Calculated properties

According to WC, Bi₃Ir (Im3̄) has a density of states within about 0.4 eV of the Fermi level of 0.348 states/eV per atom.
According to SCAN, MoTi₅N₆ (C2/m) ([001] axis strained by -3.6%, remaining dimensions unchanged) has a density of states within about 0.4 eV of the Fermi level of 0.407 states/eV per atom.
At the PBEsol level, Ni₈PtFe₃ (Pmmm) (+3% biaxial strain parallel to (100), zero out-of-plane strain) shows a density of states within about 0.4 eV of the Fermi level of 0.948 states/eV per atom, a spin polarisation near the Fermi level of -56.35 %, a largest spin moment on one atom of 2.968 μB and a mean in-plane stress, positive in tension of 12.64 GPa.
According to GFN1-xTB (tight binding), W₃NbS₈ (Pmm2) (uniaxial strain ε = +1.2% along [001]) has a density of states within about 0.4 eV of the Fermi level of 0.308 states/eV per atom, an energy relative to the unstrained cell of 1.266 meV/atom and a uniaxial stress, positive in tension of 1.921 GPa.
According to PW91, Nb₄TaZrN₆ (P3m1) (at p = 5 GPa) has a density of states within about 0.4 eV of the Fermi level of 0.440 states/eV per atom.
According to MS2, AlMg₁₀As (Amm2) ([010] axis strained by +2.4%, remaining dimensions unchanged) has a density of states within about 0.4 eV of the Fermi level of 0.371 states/eV per atom.
According to PBEsol, Al₅Ru₃Mo₃ (Cm) (ε_biax = -2.4% in the (001) plane) has a density of states within about 0.4 eV of the Fermi level of 0.700 states/eV per atom, an energy relative to the unstrained cell of 14.13 meV/atom and a mean in-plane stress, positive in tension of -6.761 GPa.
According to PBE, NiFeMn (I4mm) has a density of states within about 0.4 eV of the Fermi level of 1.188 states/eV per atom and a largest spin moment on one atom of 2.131 μB.
According to LDA, Sb8Se3Te (P3m1) (remark: doubtful) has a density of states within about 0.4 eV of the Fermi level of 0.450 states/eV per atom.
At the LDA level, Bi₃Ag₅Sb₄ (Pmm2) shows a density of states within about 0.4 eV of the Fermi level of 0.396 states/eV per atom.
At the r2SCAN level, Sn₃Cu₂Ag₁₀Sb (Pm) (uniaxial strain ε = -1.6% along [010]) shows a density of states within about 0.4 eV of the Fermi level of 0.242 states/eV per atom, an energy relative to the unstrained cell of 1.122 meV/atom and a uniaxial stress, positive in tension of -1.290 GPa.
At the r2SCAN+D3(BJ) level, Al₃B₅P₈ (P3m1) shows a density of states within about 0.4 eV of the Fermi level of 0.267 states/eV per atom.